Simulation summary

Q: What does LAK on r2SCAN geometries give for an In atom (bonded to 6 O at 2.09 to 2.25 Å) in amorphous In-Ga-Zn-O (In:Ga:Zn = 10:1:1) (pristine, quenched model 2) (remark: such values missed their lab check, which had only other elements; a learned potential made the glass)?
A: The ¹¹⁵In C_Q is 133 MHz.

Task: estimate the ωB97M-V without VV10//ωB97X-D3(BJ) result for gaseous triazole (name: 1,2,4-triazole).
Answer: permanent dipole moment 2.87 D and electronic contribution to the mean static polarizability 6.38 Å3

Q: What does transition-state theory on ωB97M-V//r2SCAN+rVV10 give for the reaction O-H* + Ru(tmm)(CO)3 → O-Ru(CO)3(tmm·H)* (Ru(tmm)(CO)3 = tricarbonyl(trimethylenemethane)ruthenium) at a full inhibitor layer of butyltrihydroxysilane (bound by Si(nBu)(OH)3 + H* → SiC4H11O2* + H2O; 2.8 per nm²), less one molecule per cell, on a-SiO2 with an OH site density of 4.1 sites/nm² (1.45 nm² supercell, gas pressure 10 Pa) (remark: not checked against measurements; one patch of a glass that a learned potential made; the slab has a lower form; with estimated vibrations)?
A: The Arrhenius activation energy for reaction from the adsorbed state (250 °C) is 0.87 eV, the log10[k(250 °C)/s⁻¹] for the adsorbed precursor state reacting is 3.5, the log10(k_rev/s⁻¹) at 250 °C is 3.2 and the log10 of the site-normalised forward rate (s⁻¹) at 250 °C, reverse step neglected is -4.1.

Q: What does r2SCAN+rVV10 give for a free-standing (112) slab of tetragonal (P42/nmc) HfO2 with 8 cation layers (ε∥ = -3% (biaxial), both faces clean, (hkl) in the 3.6 × 3.6 × 5.2 Å setting) (remark: not checked against measurements; it may have no barrier to the lower form; only metastable)?
A: The surface stress σs parallel to the 4.89 Å side of the cell (+ tensile, − compressive) is -1.67 N/m, the surface stress in the in-plane direction orthogonal to the 4.89 Å edge of the surface cell (positive values tensile) is 10.67 N/m and the surface shear stress magnitude along the 4.89 Å cell vector is 0.28 N/m.

Q: What does GGA-PBEsol give for Rh self-diffusion along the coincidence interface of Rh(111) with Ti(0001) (16:13 lattice match, 13.9° rotation, strains of 1.6% and 1.6% in Ti) (remark: the same calculation in r2SCAN missed its lab check; an idealized interface; metastable, as the host can rebuild around the defect; the defect probably lies lower away from the interface)?
A: The formation energy E_f of the Rh self-interstitial defect is 0.47 eV.

Q: What does LC-ωPBE-D3(BJ)/SMD//B3LYP-D4 with no outer waters give for the aqueous conversion of [Cu(C5H5N)(H2O)2]⁺ (distorted T-shaped, singlet, ligand bound by 1 ring N) to [Cu(C5H5N)(H2O)]⁺ (linear, singlet, ligand bound by 1 ring N) (balanced by liquid water; ligand, in any protonation state: pyridine) (remark: not checked against measurements)?
A: The ΔG°(25 °C) is -5.4 kJ/mol.

Q: What does r²SCAN give for a Zn atom (bonded to 3 O; 3.35 Å from the defect) at interstitial H (charge +1; as a hydroxyl; nearest metals In at 2.6 Å, Zn at 2.7 Å, Zn at 2.7 Å, Zn at 2.7 Å and Ga at 3.3 Å) in low-density a-InGaZnO4 (ρ = 5.24 g/cm³) (remark: not checked against measurements; a learned potential made the glass; without the cell's charged background, about 0.2 eV higher per unit of positive charge; with the core hole its sign may differ)?
A: The initial-state Zn 1s core-level binding energy shift relative to the Zn average in the defect-free film is 0.95 eV and the initial-state Zn 1s core-level binding energy shift relative to the same atom in the defect-free structure is 0.16 eV.

Q: What does r2SCAN+rVV10 + SOC give for an adatom of O on free-standing monolayer WSe2 (2H) under 2% biaxial compression (remark: the same atoms are lower as another defect; such values missed their lab check)?
A: The E(0/-) - E_VBM is 1.80 eV, the E_CBM - E(0/-) is -0.37 eV and the (0/-1) charge transition level relative to the vacuum level is -3.23 eV.

Q: What does transition-state theory on HSE06-D3(BJ)//r2SCAN+rVV10 with a ωB97M-V cluster correction give for the reaction GeH4(g) + Cl* → GeH3* + HCl(g) (exchange with a surface group; the two bonds swap partners) at a surface Si atom on Si(111):Cl (A_cell = 1.15 nm²) (remark: not checked against measurements)?
A: The log10 of the reaction rate per free site (s⁻¹) from the gas phase at 1 Torr and 400 °C is -21.6, the log10 of the reaction rate per free site (s⁻¹) from the gas phase at 1 Torr and 600 °C is -15.9, the log10 of the reaction rate per free site (s⁻¹) from the gas phase at 1 Torr and 800 °C is -12.2 and the log10 of the reaction rate per free site (s⁻¹) from the gas phase at 1 Torr and 1000 °C is -9.7.

Q: What does PBEsol ΔSCF on r2SCAN geometries give for Al on Ga's site next to interstitial O in beta-Ga2O3 [C2/m] (charge 0, on the Ga site with 6 O at 1.94 to 2.07 Å and the O site with 3 Ga at 1.84 to 1.94 Å, atom: Al with 6 O at 1.84 to 2.02 Å, part of the defect) (remark: such values missed their lab check, which had only other elements)?
A: The Al 2p core-level shift with respect to Al_Ga in the 0 charge state is 0.00 eV.

Task: estimate the optB88-vdW//rev-vdW-DF2 result for the reaction of surface-bound NH3 with one fluorine adatom that leaves NH2 and HF adsorbed on the Mo/N-terminated (001) face of beta-phase Mo2N (remark: the same calculation in rev-vdW-DF2 missed its lab check; the program warned about an electronic state; a lower minimum lies just before the saddle).
Answer: activation barrier from reactants adsorbed at infinite separation 1.30 eV

Task: estimate the HSE06 on r2SCAN geometries result for an In atom (bonded to 4 O and 1 H; to 5 O without the defect; 1.86 Å from the defect) at an O vacancy holding one H (charge +1; as H on metal; the missing O was bonded to 1 In and 3 Zn; nearest metals Zn at 1.9 Å, In at 2.1 Å, Zn at 2.3 Å, Zn at 2.8 Å and Zn at 3.2 Å) in non-crystalline In-Zn oxide of metal composition In:Zn = 1:3 (remark: such values missed their lab check, which had only other elements; a learned potential made the glass).
Answer: ¹¹⁵In C_Q -286 MHz

Q: What does r²SCAN give for an O-site vacancy near the SiO2 (nitrided)/SiC (4H, polar faces) interface (0.6 Å into the amorphous SiO2 from interface 2, the C face, (000-1), of 4H-SiC against nitrided SiO2, at a site bonded to 1 C + 1 Si) (remark: one site in one model; one charge is only metastable; the same calculation in HSE06 missed its lab check)?
A: The Fermi level above the 4H-SiC VBM at which charge states 0 and -1 have equal formation energy is 3.22 eV, the Fermi level above the 4H-SiC VBM at which charge states 0 and -2 have equal formation energy is 3.94 eV and the Fermi level above the 4H-SiC VBM at which charge states -1 and -2 have equal formation energy is 4.67 eV.

Task: estimate the r2SCAN+rVV10 result for a free-standing (100) film of 7 cation layers cut from monoclinic (P21/c) ZrO2 (bare) (remark: not checked against measurements).
Answer: cation Bader charge averaged over cation layer 1 (layer 1 at the face with the higher vacuum level) 2.58 e, cation Bader charge averaged over cation layer 2 (layer 1 at the face with the higher vacuum level) 2.66 e, cation Bader charge averaged over cation layer 3 (layer 1 at the face with the higher vacuum level) 2.67 e, cation Bader charge averaged over cation layer 4 (layer 1 at the face with the higher vacuum level) 2.67 e, cation Bader charge averaged over cation layer 5 (layer 1 at the face with the higher vacuum level) 2.67 e and cation Bader charge averaged over cation layer 6 (layer 1 at the face with the higher vacuum level) 2.64 e

Task: estimate the r2SCAN-D4/SMD//B3LYP-D4 result for the aqueous cleavage of the Si-N bond of SiH(NH2)2-NHSiH3 (a cluster model of hydrogen-rich nitride or polysilazane) by H3PO4 (3 further explicit waters, etchant at 1 mol/L, associative path) (remark: this method missed its lab check; probably overstates the barrier, as another protonated group would leave first; ωB97M-V's Si-N barriers are far below those from measured etch rates).
Answer: effective activation Gibbs energy at 25 °C (maximum rise above the lowest preceding minimum, reactants included) 22.5 kJ/mol and decadic logarithm of the Eyring–Polanyi rate per bond in s⁻¹ at 25 °C with etchant at 1 mol dm⁻³ 8.9

Task: estimate the CCSD(T)//ωB97X-D3(BJ) result for the dissociation of SOBr2 into SOBr and Br in the gas phase (remark: not checked against measurements).
Answer: bond dissociation energy at 0 K 1.57 eV

Task: estimate the optB88-vdW//rev-vdW-DF2 result for SiH2Cl2* → SiHCl2* + H* on Si-terminated HfSi(210) (b < c < a) (remark: not checked against measurements).
Answer: energy of reaction with all species adsorbed separately -0.20 eV

Q: What does r2SCAN + SOC + Boltzmann transport with a constant mean free path give for Y3Pt2Ga9 [Immm] (r2SCAN structure, axes a < b < c) (remark: the same calculation in r2SCAN missed its lab check; so anisotropic that a polycrystal's value can lie far from the mean)?
A: The 1/(e·abs(mean RH)) at 295 K is 3.62 ×10²² cm⁻³ and the ratio of Hall mobility to mean free path (in nm) at 295 K is 0.823 cm² V⁻¹ s⁻¹.

Q: What does scalar-relativistic ωB97M-V give for an isolated neutral Si–Sn atom pair (ΔE = E_pair − ΣE_atom, lowest electronic state identified) (remark: not checked against measurements)?
A: The pair potential V(r) at r = 2.2 Å is -2.080 eV.

Q: What does PBE0-D3(BJ) give for the gas-phase reaction Al(CH3CH(CH3)O)I2 → Al(CH3CH(CH3)O)I + I (remark: not checked against measurements)?
A: The heat of reaction, ΔH, at 298 K is 324.7 kJ/mol and the entropy of reaction at 298 K and 1 bar is 137 J/(mol K).

Task: estimate the HSE06-D3(BJ)//r2SCAN+rVV10 result for the reaction H* + H* → H2(g) (recombinative desorption) at two top atoms that surface each other across a trough (Si-H and Ge-H) on H/Si(110) (in-plane supercell area 1.25 nm²) (remark: r2SCAN+rVV10 missed its lab check on barriers).
Answer: activation energy 2.10 eV and barrier for the back reaction of the adsorbed products 0.09 eV

Task: estimate the r²SCAN result for TiN [Fm-3m, No. 225] (one-dimensional strain normal to (110), laterally clamped) (remark: run without spin, though a magnetic state lies lower at the highest stress; past the first instability in r2SCAN).
Answer: stored elastic energy at 9% elongation 110.4 meV per atom, stored elastic energy at 12% elongation 183.5 meV per atom, stored elastic energy at 15% elongation 268.2 meV per atom, stored elastic energy at 18% elongation 361.3 meV per atom, stored elastic energy at 21% elongation 460.2 meV per atom and stored elastic energy at 24% elongation 562.3 meV per atom

Q: What does PBE0-D3(BJ)//ωB97X-D3(BJ) give for the gas-phase dissociative ionization e⁻ + Al(NMe2)3 → Al(NMe2)2⁺ + NMe2 + 2 e⁻ (remark: not checked against measurements)?
A: The thermochemical reaction threshold ΔE(0 K) is 10.11 eV.

Q: What does RPBE on rescaled r2SCAN geometries give for S migration by the interstitial mechanism in CuAl2 [I4/mcm] (remark: not checked against measurements)?
A: The 3D migration energy barrier Em without zero-point correction is 1.68 eV and the Em for 3D diffusion (incl. r2SCAN ZPE) is 1.66 eV.

Task: estimate the DD-PBE0 on HSE06 geometries result for v_{Ti} in tetragonal SrTiO3 (charge -3, spin 1/2, about C1 symmetry, nucleus: Sr with 12 O at 2.44 to 2.97 Å, 2.44 Å from the atom with the most spin, mean of 2 alike) (remark: this charge is never the stable one; some of the distortion may be the host's own).
Answer: nuclear quadrupole coupling constant of ⁸⁷Sr -31.1 MHz and net spin within the atom's Voronoi cell -0.004 electrons

Task: estimate the r2SCAN+rVV10 result for 1,3-dimethylimidazol-2-ylidene adsorbed on clean (0001) surface of ruthenium (in-plane cell area 1.01 nm²).
Answer: nearest-neighbour distance from the molecule's N to surface Ru 2.07 angstrom, nearest-neighbour distance from the molecule's C to surface Ru 2.12 angstrom, max. Δd/d0 of the molecule's N-C bonds on adsorption 7 % and sum of the Bader net atomic charges over the adsorbed molecule -0.50 e

Q: What does ωB97M-V/SMD//B3LYP-D4 with 12 explicit outer waters give for the reaction [GeF(OH)4]⁻ + H2O ⇌ [GeF(OH)5]²⁻ + H⁺ in aqueous solution (remark: this method missed its lab check; the method's mean absolute error on like measurements is 1.6 log units)?
A: The acid dissociation constant (pKa) at 25 °C is 10.7 and the ΔrG° at 25 °C is 60.8 kJ/mol.

Task: estimate the harmonic transition-state theory on RPBE//rev-vdW-DF2 result for the reaction Co(CH2CHCH2)(CO)* → Co(CO)* + CH2CHCH2* on Co/Si-terminated CoSi2(110) (remark: a much lower path may exist).
Answer: log10 k_fwd (s⁻¹) at 200 °C -2.2, log10 k_fwd (s⁻¹) at 300 °C 0.4, log10 k_fwd (s⁻¹) at 400 °C 2.1 and log10 of the reverse reaction rate per site in s⁻¹ at unit coverages and 300 °C -11.2

Q: What does DD-RSH-CAM give for Ir_{Si} in beta-Si3N4 [P6_3/m, No. 176]?
A: The distance between Ir and its nearest neighbor N in the -1 charge state is 1.93 angstrom, the Ir displacement from the ideal lattice site, charge state -1 is 0.31 angstrom, the distance between Ir and its nearest neighbor N in the -2 charge state is 2.01 angstrom, the Ir displacement from the ideal lattice site, charge state -2 is 0.19 angstrom, the distance between Ir and its nearest neighbor N in the -4 charge state is 1.93 angstrom and the Ir displacement from the ideal lattice site, charge state -4 is 0.87 angstrom.

Task: estimate the r²SCAN result for ZnS(111) surface [F-43m, No. 216] (S atom 0.81 Å beneath the outermost atom on one side of a stepped slab, thickness 18.7 Å, in-plane cell 7.63 Å × 7.63 Å, cell angle 60°) (remark: may depend on the slab's thickness).
Answer: Bader charge -0.97 e and shortest sulfur-zinc distance 2.275 angstrom

Q: What does LAK on r2SCAN geometries give for an O atom (bonded to 3 In and 1 Ga; to 2 In and 1 Ga without the defect; 3.09 Å from the defect) at an O vacancy holding two H (charge +2; as one H on metal and a hydroxyl; the missing O was bonded to 1 In and 2 Ga; nearest metals In at 2.0 Å, Ga at 2.2 Å, Ga at 2.2 Å, Ga at 3.2 Å and In at 3.3 Å) in non-crystalline In-Ga oxide of metal composition In:Ga = 1:1 (remark: such values missed their lab check; a learned potential made the glass; the structure isn't a minimum in HSE06)?
A: The C_Q(¹⁷O) is 2.21 MHz.

Q: What does r2SCAN+rVV10//rev-vdW-DF2 give for OH* on Al/Co-terminated CoAl(110) (slab cell with a surface area of 0.91 nm²) (remark: not checked against measurements; the slab's lower magnetic state isn't used)?
A: The mean reaction energy per adsorbate for forming the adlayer from H2O(g) and H2(g), at 1.1 nm⁻² is -1.08 eV and the mean reaction energy per adsorbate for forming the adlayer from H2O(g) and H2(g), at 4.4 nm⁻² is -1.14 eV.